First-principles data

| Compound | Space group | Method | Bulk modulus [GPa] |
|---|---|---|---|
| Ti2TaC2N | I4mm | PET-OMat-S (machine-learned potential) | 270 |